{"compound": "bare amorphous InGaZnO4", "system": "surface Zn atom (bonded to 3 O, and to C of the adsorbate; 1.5 Å below the adsorbate-free surface's top heavy atom) beside intact adsorbed MgCp2, coverage 0.86 per nm²", "method": "PBEsol ΔSCF on r²SCAN+rVV10 geometries", "remark": "its lab check passed, but had no case like this; one small patch, and a learned potential made the glass; partly dissociated, with a bond stretched by over 18%; its calibration, in a metal, may not carry over; at best metastable, as a reacted form is lower", "EB(Zn 2p3/2) (adsorbate-free surface E_vac = 0, calibrated to one experimental line) [eV]": 1027.23}
{"compound": "ion-pair dissociation of gaseous Fe(NO) into Fe⁺ and NO⁻ by electron impact", "method": "r²SCAN-D4//ωB97X-D3(BJ)", "remark": "not checked against measurements; a ground state's spin is unsure", "thermochemical threshold Eth(0 K) [eV]": 9.37}
{"compound": "transition state in the aqueous cleavage of the Zn-O bond of Zn(OH)(H2O)2-OGa(OH)2(H2O) (a cluster model of an oxide of In, Ga, Zn or Sn, such as IGZO or ITO) by acid hydrolysis with H3O⁺", "system": "3 further explicit waters, etchant at 1 mol/L, hydrolysis; at this point: Zn-O breaks", "method": "ωB97M-V/SMD//B3LYP-D4", "IAO atomic charge at the Zn centre [e]": 1.57, "q_IAO(leaving O) [e]": -0.88}
{"compound": "cleavage of the InCl2–H2O bond in gas-phase InCl2(OH2)", "method": "CCSD(T)//ωB97X-D3(BJ)", "remark": "not checked against measurements", "BDE at 0 K [eV]": 0.61}
{"compound": "a-SiO2 (4.1 OH/nm²)", "system": "band of the O-H stretch of OH bonded to Si (2 modes per cell) at the reacting site before the step O-H* + SiHCl3 → O-SiHCl2* + HCl, lateral cell size 1.5 nm²", "method": "r²SCAN+rVV10", "remark": "not checked against measurements; one small patch, and a learned potential made the glass", "infrared intensity per cell for polarization perpendicular to the surface [km/mol]": 65}
{"compound": "adsorbed Zn(C2H5) on Cu(111)", "method": "r²SCAN+rVV10//rev-vdW-DF2", "remark": "the same calculation in rev-vdW-DF2 missed its lab check", "formation energy relative to Zn(s), CH4(g) and H2(g) [eV]": 1.17}
{"compound": "elemental silicon", "system": "substitutional Au impurity paired with an O interstitial defect, charge +1, Cs symmetry, local vibrational mode: the 2nd highest of 2, mostly of atoms other than the defect's O", "method": "r²SCAN", "harmonic wavenumber shift Δν on substituting ¹⁸O for ¹⁶O at the defect's oxygen site [cm⁻¹]": -1.6}
{"compound": "surface-bound HF on silicon-terminated tetragonal MoSi2(112)", "method": "detailed balance with unit sticking on r²SCAN+rVV10//rev-vdW-DF2", "remark": "the same calculation in rev-vdW-DF2 missed its lab check on binding energies", "log10 k_des(200 °C) in s⁻¹": 10.9, "log10 k_des(300 °C) in s⁻¹": 11.4, "log10 k_des(400 °C) in s⁻¹": 11.6}
{"compound": "monolayer h-BN", "system": "reaction HfCl4 → HfCl3* + Cl* (dissociative adsorption), periodic cell with a 1.35 nm² cross section", "method": "r²SCAN+rVV10", "computed band gap of the thin slab before the reaction step (surface states included) [eV]": 5.60, "computed band gap Eg of the thin slab with its surface states in the product-adsorbed configuration [eV]": 2.37}
{"compound": "O in the asymmetric (8 -9 1 5)/(4 -3 -1 -15) boundary of a 86°-misoriented hcp Ru bicrystal", "system": "lowest-energy decoration found, 7.72 solute atoms per nm²", "method": "PBEsol", "remark": "not checked against measurements; the solute changed the boundary's structure; a lower structure may exist", "average segregation energy per solute atom, referenced to the solute's most stable site in bulk Ru (negative = bound) [eV]": -2.78}
{"compound": "Mo(110)/m-HfO2(010)/Mo(110) stack with 5.6 extra O atoms per nm²", "system": "Mo atom (bonded to 2 O at 2.04 to 2.22 Å and 8 Mo at 2.58 to 3.25 Å; in the electrode's outer plane) in a stack", "method": "LAK ΔSCF on r²SCAN geometries", "remark": "atoms' shifts narrowly missed their lab check; one small model of the interface", "Mo 3d5/2 core-electron binding energy (CEBE) from the Fermi level, with one-line calibration to experiment [eV]": 228.34, "relative Mo 3d binding energy (mean line inside the electrode set to zero) [eV]": 0.15}
{"compound": "amorphous gallium-zinc oxide (5:1 Ga:Zn)", "system": "Ga atom (bonded to 5 O; 3.34 Å from the defect) at an O vacancy holding one H (charge +1; as H on metal; the missing O was bonded to 3 Ga; nearest metals Ga at 1.8 Å, Ga at 2.2 Å, Ga at 2.4 Å, Ga at 3.3 Å and Ga at 3.5 Å)", "method": "HSE06 on r²SCAN geometries", "remark": "such values missed their lab check; a learned potential made the glass; the sign means little, as η is near 1", "⁷¹Ga QCC (C_Q) [MHz]": 9.3}